Relaxed structures from a DFT study of these cases:
- a regular Si-Si bond with added F near the interface of SiO2 on relaxed Si0.25Ge0.75(001)
- a regular Si-Si bond near the interface of SiO2 on relaxed Si0.25Ge0.75(001)

They can include metastable forms and reference structures, such as a clean host or a free molecule. Learned potentials proposed many of the starting structures, and made any amorphous part.

A periodic cell (FGe70H4O72Si66, charge -2, net moment 1 μB), relaxed in r2SCAN:
213
Lattice="11.2212 0 0 0 11.2212 0 0.0683 0.5976 30.4881" pbc="T T T"
H 2.705 8.425 0.022
O 10.588 5.613 0.106
O 11.106 0.276 0.446
O 3.592 11.123 0.409
Ge 6.679 1.187 0.517
Ge 1.709 7.385 0.537
O 5.394 9.314 0.45
Si 3.637 3.722 0.576
F 5.758 5.75 0.565
Si 7.079 6.667 0.747
Si 0.98 1.464 0.761
Si 9.707 4.507 0.912
Si 10.076 10.317 0.897
Si 2.789 0.426 1.777
Ge 5.565 2.961 1.838
Ge 2.915 5.692 1.838
Si 5.957 8.478 1.752
Ge 8.341 0.198 2.049
Ge 0.136 8.62 2.002
Ge 11.126 3.039 2.088
Ge 8.439 5.742 2.39
Ge 4.319 7.231 3.197
Ge 4.206 1.585 3.338
Ge 1.629 10.051 3.29
Ge 1.441 4.442 3.384
Ge 7.058 9.881 3.392
Ge 9.739 1.624 3.49
Ge 6.971 4.194 3.499
Ge 9.926 7.28 3.499
Ge 0.058 0.146 4.727
Ge 5.576 0.102 4.746
Si 2.837 3.002 4.746
Si 2.958 8.619 4.698
Ge 5.583 5.758 4.751
Si 8.493 8.623 4.848
Si 8.427 2.971 4.933
Ge 0.042 5.779 4.864
Ge 1.449 1.601 6.132
Si 4.193 4.371 6.15
Ge 1.52 7.246 6.126
Ge 7.063 7.166 6.142
Ge 7.016 1.52 6.183
Si 9.836 4.374 6.221
Si 4.228 9.954 6.17
Si 9.88 10.002 6.171
Ge 2.849 0.158 7.549
Ge 5.644 8.591 7.546
Ge 8.479 0.147 7.564
Ge 0.034 2.984 7.568
Ge 5.601 2.98 7.551
Ge 2.853 5.78 7.55
Ge 8.454 5.77 7.593
Ge 0.052 8.609 7.558
Ge 4.212 1.589 9.008
Ge 9.845 1.582 8.996
Ge 7.05 4.345 9.004
Ge 1.456 4.374 8.992
Ge 4.236 7.195 8.983
Ge 9.843 7.208 9.003
Ge 1.462 9.984 9.017
Ge 7.07 9.97 8.988
Si 2.853 3.008 10.397
Si 8.476 2.978 10.39
Ge 5.612 5.758 10.397
Ge 11.229 5.751 10.399
Si 2.871 8.587 10.395
Si 8.446 8.602 10.391
Ge 5.649 11.387 10.401
Ge 11.243 11.386 10.421
Ge 1.463 1.623 11.789
Ge 7.083 1.612 11.798
Si 9.824 4.35 11.772
Si 4.216 4.369 11.784
Ge 1.46 7.168 11.763
Ge 7.042 7.193 11.766
Si 4.244 9.972 11.752
Si 9.813 9.971 11.75
Ge 8.43 5.736 13.146
Ge 11.187 8.553 13.098
Ge 2.919 11.41 13.126
Ge 11.243 3.022 13.215
Ge 5.666 3.071 13.185
Ge 2.829 5.723 13.211
Ge 5.595 8.584 13.19
Ge 8.487 11.377 13.188
Ge 1.405 9.981 14.408
Ge 4.338 1.617 14.59
Ge 9.844 1.616 14.642
Ge 9.838 7.1 14.566
Ge 4.142 7.2 14.638
Ge 7.087 9.935 14.589
Ge 1.456 4.349 14.735
Ge 7.008 4.479 14.714
Si 8.518 8.542 15.936
Si 2.666 8.611 15.913
Si 8.423 3.023 16
Ge 0.093 11.361 15.953
Ge 5.767 11.387 16.009
Si 2.897 2.895 16.063
Ge 11.247 5.829 16.139
Ge 5.559 5.929 16.151
Ge 3.774 10.387 17.03
Si 2.049 0.88 17.13
Si 10.323 9.521 17.106
Si 0.84 7.846 17.247
Si 7.222 1.55 17.354
Si 4.267 4.317 17.401
Si 7.058 7.407 17.416
Ge 9.911 4.213 17.488
H 10.921 3.179 18.016
O 8.437 0.93 18.328
O 7.736 6.298 18.394
Si 5.561 2.686 18.527
O 3.299 5.107 18.535
O 6.5 8.567 18.467
H 3.964 10.028 18.504
O 9.919 9.954 18.658
O 1.866 0.828 18.798
O 1.046 7.724 18.905
O 4.375 1.637 18.998
Si 8.891 5.528 19.214
Si 9.033 11.092 19.388
Si 2.936 1.611 19.727
O 0.89 5.247 19.703
Si 2.382 4.647 19.786
O 9.948 6.646 19.767
O 2.276 3.063 19.889
O 6.266 3.174 19.914
Si 0.327 6.743 19.971
Si 6.674 9.164 19.958
O 7.747 10.364 20.072
O 9.993 0.625 20.484
O 8.171 4.868 20.524
O 5.236 9.712 20.508
Si 6.741 4.262 20.982
O 7.133 7.988 21.003
O 5.583 5.391 21.072
O 3.195 1.006 21.193
O 2.978 5.14 21.199
O 4.007 7.511 21.27
O 0.65 7.232 21.479
Si 4.235 5.975 21.724
Si 4.442 8.996 21.734
Si 10.579 11.486 21.957
O 3.143 9.824 22.197
O 10.019 9.997 22.212
O 0.967 11.425 22.192
O 6.929 3.484 22.379
Si 2.576 11.338 22.375
Si 6.925 7.964 22.611
O 5.55 8.794 22.93
O 9.984 1.3 23.041
Si 0.492 6.955 23.058
O 6.838 6.46 23.177
O 10.954 5.553 23.331
O 4.225 5.852 23.337
O 8.165 8.599 23.37
Si 9.645 9.16 23.525
O 3.111 0.633 23.816
O 1.922 6.994 23.791
O 10.791 8.071 23.762
Si 6.62 3.018 23.886
O 5.279 2.13 23.977
O 7.803 2.035 24.376
Si 9.414 1.986 24.386
O 9.954 3.486 24.443
Si 3.191 6.306 24.5
Si 10.129 5.06 24.634
Si 7.114 5.89 24.674
Si 4.147 1.359 24.838
O 6.531 4.377 24.781
O 8.718 5.82 24.822
O 9.535 10.081 24.815
O 2.771 4.999 25.33
O 3.889 7.379 25.481
O 3.322 2.471 25.644
O 9.895 1.211 25.723
O 6.463 6.917 25.756
O 4.807 11.56 25.922
O 10.981 5.353 25.965
Si 10.208 10.873 26.013
O 0.59 10.604 26.06
Si 3.283 3.893 26.388
Si 5.145 7.566 26.492
O 5.236 9.146 26.856
O 4.713 4.293 27.017
Si 4.528 10.573 27.197
O 2.915 10.419 27.301
O 9.581 10.329 27.4
Si 1.425 10.995 27.406
O 1.3 1.373 27.507
Si 10.727 5.121 27.542
O 2.235 3.792 27.587
O 10.926 3.545 27.912
O 9.21 5.57 27.91
O 4.924 6.757 27.875
Si 1.128 2.811 28.209
Si 5.153 5.197 28.304
O 0.604 6.037 28.306
O 6.736 4.926 28.519
O 5.04 11.162 28.628
Si 10.348 9.767 28.717
O 0.662 10.326 28.667
O 10.465 8.166 28.783
Si 8.111 5.529 29.104
Si 0.246 7.086 29.505
O 4.254 4.811 29.557
O 7.829 7.024 29.736
H 7.461 2.316 29.764
O 1.373 2.655 29.768
O 9.525 10.313 29.984
O 8.7 4.543 30.267
Si 5.124 11.355 30.273

A periodic cell (FGe70H4O72Si66, charge -1), relaxed in r2SCAN:
213
Lattice="11.2212 0 0 0 11.2212 0 0.0683 0.5976 30.4881" pbc="T T T"
H 2.706 8.431 0.029
O 10.589 5.621 0.12
O 3.597 11.132 0.42
O 11.112 0.275 0.45
Ge 6.682 1.191 0.515
Ge 1.706 7.389 0.531
O 5.395 9.322 0.455
Si 3.643 3.727 0.582
F 5.753 5.753 0.579
Si 7.076 6.67 0.746
Si 0.981 1.467 0.763
Si 9.705 4.512 0.915
Si 10.076 10.319 0.893
Si 2.793 0.437 1.782
Ge 5.571 2.964 1.84
Ge 2.91 5.698 1.835
Si 5.958 8.483 1.751
Ge 8.343 0.202 2.045
Ge 0.138 8.623 2
Ge 11.126 3.043 2.088
Ge 8.439 5.75 2.393
Ge 4.319 7.234 3.193
Ge 4.214 1.593 3.345
Ge 1.628 10.055 3.29
Ge 1.442 4.445 3.382
Ge 7.063 9.885 3.389
Ge 9.738 1.628 3.487
Ge 6.974 4.201 3.501
Ge 9.93 7.285 3.499
Ge 5.584 0.105 4.748
Ge 0.058 0.152 4.725
Si 2.841 3.01 4.746
Ge 5.584 5.765 4.747
Si 2.959 8.622 4.694
Si 8.498 8.628 4.847
Si 8.431 2.976 4.932
Ge 0.046 5.781 4.862
Ge 1.453 1.604 6.128
Ge 1.525 7.246 6.126
Ge 7.066 7.17 6.138
Ge 7.026 1.524 6.185
Si 4.198 4.38 6.152
Si 9.84 4.377 6.22
Si 4.231 9.956 6.167
Si 9.884 10.006 6.171
Ge 2.853 0.162 7.543
Ge 5.608 2.984 7.546
Ge 5.646 8.594 7.545
Ge 8.486 0.15 7.577
Ge 0.039 2.985 7.566
Ge 2.855 5.785 7.564
Ge 8.456 5.774 7.588
Ge 0.06 8.613 7.553
Ge 4.218 1.593 8.998
Ge 9.859 1.588 9.003
Ge 7.055 4.348 8.998
Ge 1.453 4.373 8.994
Ge 4.245 7.202 8.99
Ge 9.849 7.212 8.993
Ge 1.468 9.988 9.009
Ge 7.07 9.968 8.989
Si 2.859 3.01 10.392
Si 8.482 2.983 10.388
Ge 5.622 5.762 10.395
Ge 11.228 5.752 10.396
Si 2.872 8.596 10.396
Si 8.452 8.604 10.387
Ge 0.037 11.386 10.424
Ge 5.65 11.39 10.396
Si 9.819 9.972 11.746
Ge 1.48 1.626 11.797
Ge 7.093 1.609 11.789
Si 9.834 4.343 11.78
Si 4.221 4.376 11.776
Ge 1.461 7.166 11.757
Ge 7.048 7.195 11.77
Si 4.254 9.977 11.757
Ge 11.193 8.553 13.091
Ge 0.034 3.021 13.219
Ge 5.667 3.062 13.165
Ge 2.833 5.727 13.207
Ge 8.436 5.737 13.15
Ge 5.603 8.585 13.187
Ge 2.92 11.4 13.153
Ge 8.493 11.377 13.187
Ge 1.403 9.971 14.418
Ge 4.351 1.618 14.586
Ge 9.853 1.613 14.636
Ge 9.848 7.101 14.559
Ge 4.15 7.2 14.632
Ge 7.096 9.93 14.582
Ge 1.458 4.353 14.734
Ge 7.009 4.468 14.687
Si 8.519 8.539 15.936
Si 2.674 8.607 15.918
Si 8.438 3.027 15.995
Ge 0.094 11.358 15.956
Ge 5.766 11.373 16.002
Si 2.894 2.884 16.056
Ge 11.253 5.829 16.142
Ge 5.569 5.931 16.143
Ge 3.779 10.379 17.037
Si 2.051 0.87 17.132
Si 10.322 9.524 17.114
Si 7.22 1.555 17.343
Si 0.847 7.848 17.258
Si 4.272 4.314 17.396
Si 7.066 7.397 17.424
Ge 9.912 4.221 17.496
H 10.931 3.18 17.988
O 8.412 0.902 18.305
O 7.743 6.285 18.393
Si 5.563 2.683 18.545
O 3.302 5.091 18.523
O 6.495 8.556 18.459
H 3.977 10.025 18.508
O 9.909 9.951 18.659
O 1.872 0.815 18.795
O 1.045 7.73 18.911
O 4.374 1.638 19
Si 8.894 5.526 19.231
Si 9.015 11.084 19.39
Si 2.932 1.605 19.732
O 0.896 5.251 19.683
Si 2.382 4.641 19.78
O 9.952 6.647 19.766
O 2.266 3.057 19.865
O 6.278 3.175 19.916
Si 0.332 6.743 19.979
Si 6.659 9.152 19.959
O 7.728 10.357 20.063
O 9.972 0.628 20.475
O 8.173 4.867 20.535
O 5.218 9.698 20.496
Si 6.741 4.263 20.998
O 7.122 7.979 21
O 5.58 5.388 21.067
O 3.193 1.01 21.197
O 2.982 5.128 21.187
O 3.995 7.504 21.269
O 0.659 7.222 21.483
Si 4.231 5.971 21.727
Si 4.428 8.992 21.733
Si 10.567 11.49 21.952
O 3.129 9.824 22.187
O 10.016 9.996 22.199
O 0.957 11.438 22.177
O 6.921 3.481 22.387
Si 2.565 11.34 22.378
Si 6.917 7.965 22.613
O 5.541 8.796 22.923
O 9.964 1.3 23.032
Si 0.494 6.954 23.067
O 6.83 6.462 23.182
O 10.956 5.553 23.335
O 4.217 5.843 23.336
O 8.161 8.606 23.359
Si 9.641 9.164 23.518
O 3.103 0.631 23.816
O 1.923 6.998 23.797
O 10.787 8.074 23.753
Si 6.612 3.017 23.898
O 5.268 2.132 23.981
O 7.794 2.033 24.384
Si 9.405 1.985 24.385
O 9.945 3.484 24.431
Si 3.189 6.303 24.506
Si 10.126 5.056 24.635
Si 7.113 5.892 24.68
Si 4.138 1.357 24.842
O 6.526 4.38 24.785
O 8.717 5.821 24.817
O 9.537 10.086 24.806
O 2.766 4.995 25.33
O 3.894 7.373 25.483
O 3.311 2.466 25.65
O 9.896 1.213 25.719
O 6.466 6.919 25.763
O 4.8 11.555 25.922
O 10.975 5.341 25.969
Si 10.207 10.875 26.01
O 0.589 10.608 26.061
Si 3.275 3.89 26.391
Si 5.146 7.565 26.498
O 5.233 9.144 26.863
O 4.706 4.29 27.02
Si 4.523 10.572 27.199
O 2.912 10.416 27.308
O 9.577 10.328 27.394
Si 1.422 10.993 27.41
O 1.297 1.37 27.524
Si 10.72 5.114 27.546
O 2.227 3.794 27.589
O 10.92 3.541 27.925
O 9.202 5.565 27.913
O 4.923 6.754 27.88
Si 1.125 2.811 28.216
Si 5.147 5.192 28.306
O 0.594 6.035 28.311
O 6.728 4.918 28.529
O 5.036 11.165 28.631
Si 10.34 9.767 28.713
O 0.657 10.318 28.668
O 10.451 8.165 28.789
Si 8.105 5.526 29.106
Si 0.237 7.087 29.504
O 4.248 4.808 29.562
O 7.822 7.021 29.738
H 7.47 2.327 29.769
O 1.38 2.667 29.777
O 9.523 10.318 29.983
O 8.698 4.547 30.275
Si 5.124 11.36 30.272

A periodic cell (FGe70H4O72Si66, net moment 1 μB), relaxed in r2SCAN:
213
Lattice="11.2212 0 0 0 11.2212 0 0.0683 0.5976 30.4881" pbc="T T T"
H 2.718 8.427 0
O 10.621 5.569 0.081
O 11.142 0.308 0.374
O 3.597 11.162 0.418
Ge 6.696 1.171 0.482
Ge 1.673 7.422 0.478
O 5.369 9.326 0.451
F 5.761 5.735 0.601
Si 3.878 3.975 0.662
Si 7.085 6.676 0.731
Si 0.994 1.477 0.797
Si 10.094 10.358 0.842
Si 9.708 4.502 0.898
Si 5.954 8.486 1.734
Si 2.79 0.394 1.807
Ge 5.623 2.89 1.888
Ge 2.825 5.771 1.871
Ge 8.359 0.206 2.026
Ge 0.126 8.649 1.97
Ge 11.098 3.032 2.102
Ge 8.461 5.767 2.369
Ge 4.333 7.241 3.195
Ge 1.611 10.04 3.302
Ge 4.196 1.572 3.362
Ge 1.421 4.425 3.392
Ge 7.07 9.885 3.369
Ge 9.726 1.616 3.501
Ge 6.988 4.237 3.496
Ge 9.937 7.302 3.488
Ge 0.051 0.148 4.735
Ge 5.595 0.095 4.746
Si 2.95 8.611 4.697
Si 2.838 3.009 4.754
Ge 5.576 5.765 4.753
Si 8.496 8.632 4.838
Si 8.415 2.974 4.929
Ge 0.04 5.792 4.858
Ge 1.447 1.601 6.132
Ge 1.519 7.24 6.133
Ge 7.067 7.175 6.133
Ge 7.017 1.523 6.189
Si 4.194 4.376 6.157
Si 9.831 4.381 6.209
Si 4.233 9.951 6.16
Si 9.877 10 6.175
Ge 2.85 0.153 7.54
Ge 5.642 8.59 7.545
Ge 8.481 0.148 7.578
Ge 0.026 2.986 7.562
Ge 5.601 2.98 7.551
Ge 2.85 5.781 7.567
Ge 8.451 5.773 7.585
Ge 0.053 8.609 7.558
Ge 4.213 1.585 8.999
Ge 9.854 1.585 9.003
Ge 7.05 4.346 8.997
Ge 1.444 4.369 8.992
Ge 4.242 7.198 8.991
Ge 9.844 7.206 8.994
Ge 1.463 9.983 9.009
Ge 7.064 9.966 8.988
Si 2.849 3.002 10.389
Si 8.476 2.979 10.386
Ge 11.223 5.747 10.397
Ge 5.619 5.758 10.395
Si 2.867 8.591 10.395
Si 8.446 8.6 10.385
Ge 0.033 11.383 10.423
Ge 5.646 11.385 10.397
Si 9.813 9.967 11.743
Ge 1.473 1.621 11.798
Ge 7.089 1.605 11.789
Si 9.829 4.338 11.778
Si 4.215 4.37 11.771
Ge 1.457 7.162 11.756
Ge 7.044 7.192 11.77
Si 4.248 9.971 11.756
Ge 8.432 5.732 13.146
Ge 11.187 8.548 13.089
Ge 11.249 3.016 13.217
Ge 5.661 3.058 13.162
Ge 2.829 5.72 13.205
Ge 5.598 8.58 13.187
Ge 2.915 11.395 13.151
Ge 8.489 11.371 13.185
Ge 1.398 9.965 14.416
Ge 4.346 1.613 14.582
Ge 9.848 1.607 14.634
Ge 9.842 7.094 14.557
Ge 4.147 7.193 14.631
Ge 7.092 9.926 14.581
Ge 1.453 4.348 14.731
Ge 7.005 4.466 14.683
Si 8.514 8.531 15.934
Si 2.671 8.601 15.914
Si 2.89 2.878 16.049
Si 8.435 3.025 15.988
Ge 0.09 11.352 15.952
Ge 5.762 11.37 15.999
Ge 11.249 5.822 16.139
Ge 5.569 5.926 16.142
Ge 3.776 10.374 17.032
Si 2.047 0.864 17.127
Si 10.318 9.515 17.108
Si 7.219 1.554 17.338
Si 0.845 7.841 17.256
Si 4.27 4.306 17.389
Si 7.065 7.39 17.431
Ge 9.912 4.211 17.492
H 10.933 3.168 17.972
O 8.421 0.897 18.283
O 7.746 6.272 18.389
Si 5.559 2.676 18.544
O 3.306 5.088 18.512
O 6.497 8.544 18.47
H 3.978 10.017 18.502
O 9.901 9.938 18.649
O 1.869 0.81 18.788
O 1.041 7.722 18.907
O 4.373 1.623 18.987
Si 8.896 5.513 19.231
Si 9.014 11.081 19.376
Si 2.933 1.597 19.725
O 0.903 5.242 19.675
Si 2.389 4.635 19.773
O 9.954 6.633 19.766
O 2.274 3.052 19.853
O 6.253 3.181 19.919
Si 0.334 6.73 19.977
Si 6.662 9.155 19.965
O 7.72 10.37 20.049
O 9.976 0.621 20.457
O 8.174 4.848 20.53
O 5.219 9.696 20.502
Si 6.732 4.268 20.994
O 7.144 7.999 21.017
O 5.596 5.418 21.058
O 3.189 1.004 21.19
O 2.997 5.12 21.178
O 3.983 7.509 21.271
O 0.665 7.199 21.483
Si 4.237 5.977 21.717
Si 4.425 8.992 21.738
Si 10.561 11.471 21.933
O 3.129 9.827 22.197
O 10.025 9.968 22.167
O 0.95 11.437 22.174
O 6.887 3.493 22.39
Si 2.557 11.341 22.373
Si 6.929 7.983 22.628
O 5.536 8.789 22.93
O 9.931 1.263 23.015
Si 0.5 6.937 23.066
O 6.865 6.475 23.192
O 4.23 5.841 23.329
O 10.982 5.531 23.357
O 8.151 8.652 23.394
Si 9.656 9.163 23.506
O 10.777 8.048 23.742
O 3.088 0.643 23.812
O 1.928 6.993 23.802
Si 6.59 3.029 23.902
O 5.212 2.201 24.016
Si 9.348 1.969 24.344
O 9.834 3.486 24.334
O 7.735 1.983 24.354
Si 3.201 6.298 24.495
Si 10.117 5.024 24.626
Si 7.148 5.906 24.688
Si 4.107 1.367 24.849
O 6.576 4.389 24.802
O 9.626 10.11 24.78
O 8.753 5.861 24.853
O 2.787 4.987 25.326
O 3.904 7.37 25.476
O 9.861 1.251 25.704
O 3.253 2.433 25.698
O 6.483 6.927 25.772
O 4.789 11.556 25.913
O 10.977 5.17 25.978
Si 10.231 10.927 25.995
O 0.62 10.738 26.089
Si 3.26 3.879 26.394
Si 5.154 7.57 26.485
O 5.232 9.145 26.871
O 4.701 4.252 27.029
Si 4.524 10.576 27.192
O 2.917 10.424 27.341
O 9.591 10.338 27.363
Si 1.436 11.018 27.467
O 2.226 3.833 27.612
Si 10.73 5.074 27.563
O 1.338 1.377 27.732
O 9.212 5.54 27.917
O 4.926 6.743 27.865
O 10.955 3.548 28.097
O 0.587 6.082 28.247
Si 1.187 2.854 28.338
Si 5.162 5.187 28.271
O 6.732 4.899 28.518
O 5.047 11.177 28.624
Si 10.322 9.764 28.688
O 0.657 10.255 28.667
O 10.383 8.161 28.812
Si 8.106 5.511 29.095
Si 0.21 7.089 29.465
O 4.276 4.826 29.568
H 7.456 2.356 29.746
O 7.806 7.007 29.721
O 1.542 2.799 29.903
O 9.514 10.358 29.95
O 8.678 4.541 30.283
Si 5.113 11.362 30.257

A periodic cell (FGe70H4O72Si66, net moment 1 μB), relaxed in r2SCAN:
213
Lattice="11.2212 0 0 0 11.2212 0 0.0683 0.5976 30.4881" pbc="T T T"
O 10.619 5.514 0.039
O 11.167 0.325 0.367
O 3.575 11.18 0.412
Ge 6.688 1.133 0.479
F 5.519 5.733 0.539
Ge 1.643 7.417 0.463
O 5.265 9.28 0.5
Si 7.677 7.203 0.639
Si 4.419 4.542 0.665
Si 1 1.493 0.831
Si 10.097 10.382 0.816
Si 9.687 4.507 0.912
Si 5.954 8.409 1.716
Si 2.786 0.383 1.822
Ge 5.649 2.886 1.88
Ge 2.768 5.775 1.89
Ge 8.354 0.183 2.027
Ge 0.108 8.655 1.954
Ge 11.06 3.024 2.118
Ge 8.471 5.839 2.348
Ge 4.309 7.235 3.195
Ge 4.194 1.591 3.347
Ge 1.599 10.031 3.299
Ge 1.407 4.394 3.397
Ge 7.059 9.849 3.353
Ge 9.704 1.6 3.511
Ge 6.998 4.277 3.457
Ge 9.97 7.304 3.515
Ge 0.046 0.144 4.737
Ge 5.609 0.101 4.72
Ge 5.567 5.768 4.742
Si 2.943 8.611 4.698
Si 2.844 3.008 4.761
Si 8.504 8.635 4.838
Si 8.41 3 4.909
Ge 0.067 5.795 4.873
Ge 1.446 1.596 6.13
Ge 7.07 7.173 6.122
Si 4.237 9.963 6.142
Ge 7.017 1.538 6.172
Si 4.2 4.379 6.159
Si 9.838 4.384 6.203
Ge 1.533 7.244 6.15
Si 9.876 9.999 6.181
Ge 2.853 0.149 7.537
Ge 5.644 8.595 7.531
Ge 8.48 0.159 7.568
Ge 0.025 2.985 7.558
Ge 5.601 2.977 7.55
Ge 2.862 5.781 7.575
Ge 8.451 5.772 7.578
Ge 0.05 8.607 7.563
Ge 4.213 1.581 8.997
Ge 9.855 1.583 9.001
Ge 7.054 4.343 8.993
Ge 1.446 4.367 8.988
Ge 4.252 7.203 8.99
Ge 9.841 7.202 8.994
Ge 1.466 9.979 9.008
Ge 7.065 9.969 8.977
Si 2.848 2.997 10.387
Si 8.478 2.976 10.385
Ge 11.223 5.743 10.395
Ge 5.625 5.757 10.392
Si 2.87 8.588 10.394
Si 8.444 8.599 10.379
Ge 0.034 11.379 10.42
Ge 5.646 11.381 10.394
Si 9.814 9.962 11.739
Ge 1.473 1.616 11.797
Ge 7.09 1.599 11.786
Si 9.83 4.333 11.777
Si 4.216 4.367 11.765
Ge 1.459 7.157 11.755
Ge 7.046 7.19 11.768
Si 4.25 9.966 11.755
Ge 8.434 5.728 13.143
Ge 11.187 8.542 13.087
Ge 2.915 11.387 13.149
Ge 11.249 3.009 13.217
Ge 5.661 3.052 13.158
Ge 2.83 5.714 13.203
Ge 5.597 8.574 13.187
Ge 8.49 11.364 13.183
Ge 1.399 9.956 14.416
Ge 4.347 1.605 14.578
Ge 9.849 1.598 14.633
Ge 9.844 7.085 14.557
Ge 4.148 7.184 14.631
Ge 7.093 9.917 14.581
Ge 1.454 4.34 14.729
Ge 7.007 4.461 14.678
Si 8.512 8.52 15.935
Si 2.671 8.591 15.915
Si 2.889 2.867 16.046
Si 8.434 3.017 15.984
Ge 0.09 11.342 15.953
Ge 5.762 11.363 15.996
Ge 11.249 5.813 16.139
Ge 5.571 5.916 16.142
Ge 3.778 10.364 17.031
Si 2.048 0.854 17.128
Si 10.318 9.502 17.105
Si 7.221 1.545 17.335
Si 0.845 7.829 17.259
Si 4.273 4.292 17.382
Si 7.067 7.377 17.439
Ge 9.912 4.199 17.489
H 10.933 3.154 17.965
O 8.426 0.887 18.273
O 7.743 6.254 18.395
Si 5.558 2.663 18.542
O 3.308 5.079 18.503
O 6.504 8.529 18.483
H 3.983 10.006 18.5
O 9.896 9.922 18.646
O 1.871 0.799 18.789
O 1.037 7.707 18.911
O 4.377 1.605 18.988
Si 8.895 5.493 19.234
Si 9.016 11.071 19.368
Si 2.937 1.584 19.726
O 0.905 5.222 19.664
Si 2.395 4.624 19.765
O 9.954 6.611 19.768
O 2.286 3.041 19.851
O 6.243 3.177 19.918
Si 0.334 6.708 19.976
Si 6.668 9.15 19.974
O 7.718 10.372 20.047
O 9.986 0.609 20.444
O 8.175 4.825 20.535
O 5.223 9.688 20.509
Si 6.726 4.261 20.995
O 7.159 8.007 21.036
O 5.605 5.426 21.052
O 3.187 0.993 21.193
O 3.003 5.116 21.167
O 3.985 7.504 21.281
O 0.666 7.159 21.486
Si 4.241 5.969 21.714
Si 4.428 8.987 21.746
Si 10.56 11.452 21.922
O 10.036 9.94 22.14
O 3.126 9.817 22.198
O 0.946 11.431 22.183
O 6.851 3.487 22.394
Si 2.555 11.33 22.378
Si 6.937 7.993 22.646
O 5.537 8.79 22.941
O 9.903 1.234 22.998
Si 0.504 6.907 23.072
O 6.877 6.483 23.208
O 4.235 5.815 23.324
O 11.004 5.5 23.392
O 8.152 8.675 23.419
Si 9.672 9.155 23.493
O 10.771 8.019 23.73
O 3.093 0.625 23.817
O 1.935 6.977 23.8
Si 6.569 3.026 23.91
O 5.173 2.232 24.056
O 7.692 1.943 24.332
Si 9.306 1.952 24.312
O 9.749 3.481 24.258
Si 3.206 6.274 24.49
Si 10.101 4.987 24.632
Si 7.164 5.907 24.701
O 9.708 10.125 24.748
O 6.601 4.385 24.811
Si 4.088 1.355 24.871
O 8.769 5.874 24.87
O 2.789 4.962 25.321
O 3.91 7.351 25.463
O 9.834 1.269 25.686
O 3.196 2.392 25.724
O 6.49 6.918 25.787
O 4.792 11.549 25.93
O 10.94 5.027 26.003
Si 10.256 10.957 25.977
O 0.648 10.839 26.1
Si 3.231 3.85 26.396
Si 5.148 7.549 26.486
O 5.22 9.122 26.881
O 4.684 4.193 27.026
Si 4.529 10.562 27.206
O 9.611 10.325 27.323
O 2.922 10.429 27.354
Si 1.452 11.043 27.497
O 2.206 3.849 27.622
Si 10.701 5.032 27.593
O 4.895 6.697 27.846
O 1.369 1.382 27.86
O 9.179 5.479 27.943
O 10.969 3.545 28.213
O 0.539 6.115 28.193
Si 5.138 5.143 28.254
Si 1.217 2.877 28.425
O 6.702 4.857 28.53
O 0.665 10.215 28.648
O 5.054 11.14 28.646
Si 10.319 9.774 28.668
O 10.331 8.174 28.855
Si 8.064 5.486 29.12
Si 0.179 7.083 29.447
O 4.256 4.781 29.574
H 7.436 2.304 29.728
O 7.745 6.991 29.674
O 9.525 10.447 29.895
O 1.614 2.863 29.985
O 8.624 4.542 30.332
Si 5.089 11.319 30.283
H 2.773 8.998 30.465
